- SiClI$_3$ adsorbed on the Si-terminated TiSi(210) surface (b < c < a): optB88-vdW//rev-vdW-DF2 (remark: the same calculation in rev-vdW-DF2 missed its lab check; an adsorbate has partly split; some starts fell apart, so it may be short-lived) E$_{ad}$ (negative = bound) -2.46 eV, formation energy relative to HCl(g), SiH$_4$(g), HI(g) and H$_2$(g) -5.29 eV
- non-crystalline Al$_2$O$_3$ with 7.2 surface OH groups per square nanometer, reaction Hf(OtBu)4 → Hf(OtBu)3* + OtBu* (Hf(OtBu)4 = tetrakis(tert-butoxo)hafnium), 2.22 nm² slab cell, gas phase at 10 Pa: transition-state theory on ωB97M-V//r2SCAN+rVV10 (remark: r2SCAN+rVV10 missed its lab check on sticking probabilities; includes a surface proton's move; one patch of a glass that a learned potential made; other bonds change too; the product can fall back, so it assumes a further step that takes 1 s; the saddle may be that of another motion; the slab has a lower form; with estimated vibrations) log10(net TOF / s⁻¹) at 150 °C, without competing reactions -1.3, log10(net TOF / s⁻¹) at 250 °C, without competing reactions -0.8, log10(net TOF / s⁻¹) at 350 °C, without competing reactions -2.9, log10(net TOF / s⁻¹) at 450 °C, without competing reactions -5.2
- amorphous HfO2 between TiN(001) electrodes with 5.2 more O per nm², O atom (bonded to 2 Hf at 2.05 to 2.07 Å and 1 Ti at 2.13 Å; 2.4 Å from the defect's centre; 2.1 Å into the amorphous HfO2 from the electrode's outer plane) at interstitial O (1.5 Å into the amorphous HfO2 from the electrode's outer plane) in a stack: PBEsol ΔSCF on r2SCAN geometries (remark: atoms' shifts narrowly missed their lab check; one small model of the interface; the stack has a lower, rebuilt form; includes a wider rearrangement of the stack; atoms move off their sites; the shift's zero is unsure by a few tenths of an eV) O 1s core-level shift relative to the mean binding energy 3 to 5.5 Å from the metal in defect-free amorphous HfO$_2$ -0.54 eV, frozen-orbital (initial-state) contribution to the O 1s BE shift relative to the mean line of defect-free amorphous HfO$_2$ at 3–5.5 Å from the metal -0.14 eV, final-state (screening) contribution to the O 1s binding-energy shift with respect to the mean peak position 3–5.5 Å from the metal in amorphous HfO$_2$ without the defect -0.40 eV
- dissociation of adsorbed AlClI$_2$ into AlClI* and I* on Al-terminated Al$_3$Ti(110): harmonic transition-state theory on optB88-vdW//rev-vdW-DF2 (remark: the same calculation in rev-vdW-DF2 missed its lab check on barriers) log10 k$_{fwd}$ (s⁻¹) at 200 °C 11.8, log10 k$_{fwd}$ (s⁻¹) at 300 °C 11.9, log10 k$_{fwd}$ (s⁻¹) at 400 °C 12.0, log10(k$_{rev}$/s⁻¹) at 300 °C, per site at unit coverages 11.8, base-10 logarithm of the reactive sticking coefficient at 300 °C 0.0
- oxidative attack of aqueous H$_2$O$_2$ on the Si–C bond of the Si(OSiH$_3$)$_3$-CH$_3$ cluster used to model a low-κ organosilicate, with 3 extra water molecules treated explicitly, 1 mol L⁻¹ etchant, oxidation via a multistep mechanism: PBE0-D3(BJ)/SMD//B3LYP-D4 (remark: this method missed its lab check; in ωB97M-V/SMD it lies below a neighboring minimum, so is no barrier from that side) ΔG‡(TS1) relative to separated reactants (Si–O formation + 2 H transfers, 25 °C) 101.6 kJ mol⁻¹
- nickel monoaluminide in Pm-3m, No. 221, bound Cl–vacancy pair, with the vacancy on the Al site,, Cl adjacent to 8 Ni and 5 Al, including the cost of creating the vacancy, HCl as Cl source with H$_2$ as by-product, elemental reservoir for the removed Al: RPBE on rescaled r2SCAN geometries (remark: not checked against measurements) solution energy E$_{sol}$ excluding zero-point energy 4.84 eV, dissolution energy with r2SCAN zero-point correction 4.82 eV
- a 2-atom Ir cluster on bare rutile TiO2(110), lowest heaped or upright form: r2SCAN+rVV10 (remark: depends on the slab's thickness) smallest Ir-Ir separation within the cluster 2.25 Å, distance to the nearest surface O atom 2.08 Å, cluster charge by Bader (QTAIM) partitioning 0.25 e, net spin magnetisation of the cluster by Hirshfeld partitioning 2.1 Bohr magnetons, adhesion energy of the cluster to the support, without cluster relaxation energy (positive = attractive) 2.52 eV
- Hf$_4$Al$_3$ intermetallic in P6/mmm, No. 191, relaxed using the r2SCAN functional: r2SCAN + SOC + Boltzmann transport with a constant relaxation time (remark: the same calculation in r2SCAN missed its lab check on Hall coefficients for a constant mean free path; the mean Hall coefficient's sign depends on the scattering that is assumed; so anisotropic that a polycrystal's value can lie far from the mean) ordinary R$_H$ (B ∥ a, B → 0, 295 K) 4.12 ×10⁻¹⁰ m³/C, ordinary Hall coefficient R$_0$ in the low-field limit (T = 295 K, H ∥ c, negative for electrons) -7.89 ×10⁻¹⁰ m³/C, direction-averaged ordinary low-field Hall coefficient R$_H$ at 295 K (negative for electrons) 0.118 ×10⁻¹⁰ m³/C
- amorphous 1:1:4 indium-gallium-zinc oxide, O atom (bonded to 2 In and 2 Zn; 3.32 Å from the defect) at interstitial H (charge -1; as H on metal; nearest metals Zn at 1.7 Å, Zn at 1.8 Å, Zn at 2.2 Å, Zn at 2.7 Å and Zn at 2.9 Å): LAK on r2SCAN geometries (remark: such values missed their lab check; a learned potential made the glass; usually not the lowest form at this charge) ¹⁷O quadrupolar coupling constant C_Q 1.66 MHz
- amorphous Si$_2$N$_2$O (1.7 NH$_2$/nm², 3.4 OH/nm², 3.4 NH/nm²), reaction O-H* + Ge2H6 → O-GeH3* + GeH4, 1.18 nm² supercell: rev-vdW-DF2//r2SCAN+rVV10 (remark: not checked against measurements; its edge-sharing tetrahedra may be unusually reactive; one patch of a glass that a learned potential made; the slab has a lower form) adsorbed-product state energy with respect to the isolated reactants -0.19 eV, ΔE, separated reactants → separated products 0.04 eV, by-product desorption energy 0.22 eV
- gas-phase electron-impact dissociative ionization WF$_5$(OH) + e⁻ → OH⁺ + WF$_5$ + 2e⁻: ωB97M-V//ωB97X-D3(BJ) (remark: not checked against measurements) thermochemical threshold at 0 K 16.97 eV
- isolated system of one neutral fluorine atom and one neutral sulfur atom, ΔE = E$_{pair}$ − ΣE_atom, lowest electronic state identified: scalar-relativistic PBE0 (remark: not checked against measurements) pair potential V(r) at r = 0.35 Å 951.3 eV, pair potential V(r) at r = 0.4 Å 682.7 eV, pair potential V(r) at r = 0.45 Å 508.9 eV, pair potential V(r) at r = 0.5 Å 391.9 eV, pair potential V(r) at r = 0.6 Å 237.4 eV, pair potential V(r) at r = 0.7 Å 132.2 eV
- GaMe3 adsorbed on bare monoclinic ZrO2(-111), molecularly adsorbed at 0.75 per nm²: r2SCAN+rVV10 (remark: not checked against measurements) energy of adsorption, negative when adsorption is favorable -1.57 eV
- reduced-density amorphous InGaZnO$_4$ (ρ = 5.53 g cm⁻³), Ga atom (bonded to 4 O; 2.93 Å from the defect) at interstitial H (charge -1; as a hydroxyl; nearest metals Zn at 2.3 Å, In at 2.6 Å, Zn at 2.9 Å, In at 2.9 Å and Ga at 2.9 Å): DFT (r2SCAN) (remark: such values missed their lab check; a learned potential made the glass; metals trap two of the electrons, and in HSE06 such forms are almost never as stable as charge +1) ⁷¹Ga quadrupole coupling constant (C_Q) -14.0 MHz, quadrupolar asymmetry parameter η$_Q$ 0.48
- ordered Sc$_{0.125}$Al$_{0.875}$N in Cm, No. 8, cobalt atom occupying a scandium lattice site (Co$_{Sc}$), atomically ordered alloy: hybrid DFT (HSE06) (remark: this method missed its lab check on levels) zero-phonon line (ZPL) for electron capture at q = 0 3.04 eV, relaxation energy for electron capture in charge state 0 0.62 eV, average vibrational quantum for electron capture by a centre of charge 0 89 meV, lower bound to the Huang-Rhys S factor for electron capture at a centre in charge state 0 7.0, classical NMP barrier (e⁻ capture, initial charge state 0) 2.34 eV, PL peak position for radiative electron capture by the 0 charge state 2.42 eV
- tetragonal P42/nmc Hf$_{0.5}$Zr$_{0.5}$O$_2$ with La substituting 6.25% of the cation sites and charge-compensating vacancies on 1.56% of the O sites, coherent with the (001) plane of the polar phase at -1% biaxial strain, in its own most stable orientation, one SQS supercell (Hf$_{15}$Zr$_{15}$La$_2$O$_{63}$): r2SCAN+rVV10 (remark: the tetragonal cell is distorted, and is tetragonal only on average) mean Born charge of lanthanum 4.28 e, mean Born charge of hafnium 5.27 e, mean Born charge of zirconium 5.37 e, mean Born charge of oxygen -2.67 e
- PCl$_3$ on H-terminated Si$_{0.5}$Ge$_{0.5}$(100)-(2×1), with one H per dimer atom, molecularly adsorbed at 0.82 per nm²: r2SCAN+rVV10 (remark: not checked against measurements; one random arrangement of the alloy) energy of adsorption, negative when adsorption is favorable -0.34 eV
- the asymmetric 44.4° grain boundary (1 -11 5)/(-1 -1 1) (Σ21) in bcc W: PBEsol + Landauer transport (remark: the same calculation in r2SCAN missed its lab check; a form of nearly equal energy has another resistance) ASR (area-specific resistance) 1.15 fΩ m², mean electron reflection probability for incidence from the (1 -11 5) grain 51.7 %, mean electron reflection probability for incidence from the (-1 -1 1) grain 51.5 %, ballistic Landauer conductance per unit area 0.4507 ×10¹⁵ S/m²
- *CH$_2$C(C)C(C)CH$_2$O → *CH$_2$C(C)C(C)CH$_2$ + *O over Ru(0001): harmonic transition-state theory on r2SCAN+rVV10//rev-vdW-DF2 (remark: the same calculation in rev-vdW-DF2 missed its lab check on barriers) log10 k$_{fwd}$ (s⁻¹) at 200 °C 7.6, log10 k$_{fwd}$ (s⁻¹) at 300 °C 8.6, log10 k$_{fwd}$ (s⁻¹) at 400 °C 9.3, log10(k$_{rev}$/s⁻¹) at 300 °C, per site at unit coverages -3.9
- the reaction NCCN* → 2 CN* on Rh(111): harmonic transition-state theory on optB88-vdW//rev-vdW-DF2 (remark: the same calculation in rev-vdW-DF2 missed its lab check on barriers) log10 k$_{fwd}$ (s⁻¹) at 200 °C 5.2, log10 k$_{fwd}$ (s⁻¹) at 300 °C 6.5, log10 k$_{fwd}$ (s⁻¹) at 400 °C 7.5, log10(k$_{rev}$/s⁻¹) at 300 °C, per site at unit coverages 0.8
- H-passivated AlN(0001), reaction SiH4(g) + H* → SiH3* + H2(g) (exchange with a surface group; the molecule's H atom bonds to the surface group's H atom, and the rest of the molecule stays on the surface) at a surface Al atom, θ(H) = 3/4, in-plane cell area 1.00 nm²: RPBE//r2SCAN+rVV10 (remark: not checked against measurements) E$_{ads}$ before reaction (negative = bound) -0.32 eV, energy of reaction between isolated reactants and isolated products -0.01 eV, energy of the adsorbed products relative to the separated reactants, before desorption -0.14 eV, product desorption energy 0.13 eV
- non-crystalline SiO$_2$ with 4.1 surface OH groups per square nanometer, reaction [C4H9O3P]H* + MoOCl4 → [C4H9O3P]MoOCl3* + HCl at a full inhibitor layer of butylphosphonic acid (bound by BuPO3H2 + OH* → PC4H10O3* + H2O; 3.4 per nm²), less one molecule per cell,, 1.45 nm² supercell: r2SCAN+rVV10 (remark: not checked against measurements; a chelated product may be lower; one patch of a glass that a learned potential made; the slab has a lower form) ΔE, separated reactants → separated products 0.79 eV
- RuO$_4$* on Al-terminated RuAl(100): rev-vdW-DF2 (remark: this method missed its lab check; the surface itself rearranges) E$_{ad}$ (negative = bound) -7.87 eV, formation energy with Ru(s), H$_2$O(g) and H$_2$(g) as reference states -1.47 eV
- ZB gallium monoarsenide, gold atom occupying a gallium lattice site (Au$_{Ga}$), N$_{defect}$ = 1e20 cm^-3, charge state -2, free-carrier scattering omitted: PBEsol (partly with r2SCAN force constants) + T-matrix and Boltzmann transport (remark: the same calculation in r2SCAN missed its lab check on dopants that give free carriers; from a small supercell, whose images affect the defect strongly) average defect scattering rate of 0.5 THz phonons from mass contrast alone 0.051 ns⁻¹, average defect scattering rate of 1 THz phonons from mass contrast alone 1.6 ns⁻¹, average defect scattering rate of 1.5 THz phonons from mass contrast alone 54 ns⁻¹, average defect scattering rate of 2 THz phonons from mass contrast alone 39 ns⁻¹, average defect scattering rate of 3 THz phonons from mass contrast alone 23 ns⁻¹, average defect scattering rate of 4 THz phonons from mass contrast alone 14 ns⁻¹
- the aqueous cleavage of the Si-O bond of Si(OH)2-O in the ring Si(OH)2O(SiH2O)3 (a cluster model of SiO2) by water, 3 further explicit waters, in pure water, associative path: r2SCAN-D4/SMD//B3LYP-D4 (remark: this method missed its lab check) Gibbs free energy barrier at 25 °C (largest rise from the reactants or any preceding minimum) 76.1 kJ mol⁻¹, log10 k (Eyring, per bond, k in s⁻¹, 25 °C, pure water) -0.5
- (O$_2$)_i in a-InZnO (In:Zn = 5:1), at a site beside a void where it rests at charge 0 as a triplet O2 molecule, with O bonded to In at 2.64 Å, and O bonded to In at 2.47 Å: DD-PBE0 (remark: a learned potential made the glass; not checked against measurements, and a related check on crystals missed; one site in one model; includes a lasting rearrangement of the glass) (0/2-) level's depth below the conduction band minimum 0.51 eV, (-/2-) level's depth below the conduction band minimum 0.18 eV
- clean GaSb(110) surface, reaction Al (adatom) + Ga (top layer) → Al (top layer) + Ga (adatom) (an adatom's exchange into the top layer), 1.58 nm² surface cell: transition-state theory on r2SCAN+rVV10 (remark: not checked against measurements; its electronic state is in doubt) log10 of k in 1/s for the activated step at a temperature of 400 °C 7.4, log10 of k in 1/s for the activated step at a temperature of 550 °C 8.4, log10 of k in 1/s for the activated step at a temperature of 700 °C 9.1
- wurtzite BeO doped with 50% Mg on the cation sites, stress-free, Be$_{24}$Mg$_{24}$O$_{48}$ SQS supercell, one configuration: DFT (LDA) (remark: not checked against measurements) a-axis length 3.017 Å, c-axis length 4.493 Å
- (001)-oriented ferroelectric BaTiO$_3$ film (P4mm) sandwiched between short-circuited ruthenium-terminated RuAl(001) electrodes, 17-cation-layer film, BaO termination, CsCl-structured RuAl strained to the film lattice, abrupt monodomain model, polarization pointing from the first layer to the last: r2SCAN+rVV10 (remark: not checked against measurements; the electrode is strained by up to 5.9%) cation ⟨q$_{Bader}$⟩ in cation layer 13 1.56 e, cation ⟨q$_{Bader}$⟩ in cation layer 14 2.29 e, cation ⟨q$_{Bader}$⟩ in cation layer 15 1.56 e, cation ⟨q$_{Bader}$⟩ in cation layer 16 2.26 e, cation ⟨q$_{Bader}$⟩ in cation layer 17 1.42 e
- the gas-phase dissociative electron attachment e⁻ + SiH3(NMe2) → SiH2(NMe2)⁻ + H: B2GP-PLYP-D3(BJ)//ωB97X-D3(BJ) (remark: not checked against measurements) thermochemical threshold at 0 K 2.70 eV
- the reaction Ir(MeCp)(cod)* → Ir(cyclo[CCH2CH2CHCHCH2CH2CH])(MeCp)* + H* on Ir(111) precovered with 1.2 (MeCp) per nm², 1.61 nm² cell, cod: 1,5-cyclooctadiene: rev-vdW-DF2 (remark: this method missed its lab check on clean surfaces' barriers; the barrier may be too high, as the path starts above the reactants' lowest state) forward activation barrier from the adsorbed reactant 0.75 eV
- amorphous In-Zn oxide (In:Zn = 1:2), Zn atom (bonded to 4 O; 3.57 Å from the defect) at an O vacancy holding one H (charge +1; as H on metal; the missing O was bonded to 3 In and 1 Zn; nearest metals Zn at 2.1 Å, In at 2.1 Å, In at 2.6 Å, In at 3.1 Å and In at 3.2 Å): DFT (r2SCAN) (remark: such values missed their lab check; a learned potential made the glass; the sign means little, as η is near 1) electric quadrupole interaction constant C_Q(⁶⁷Zn) -26.3 MHz, quadrupolar asymmetry parameter η$_Q$ 0.92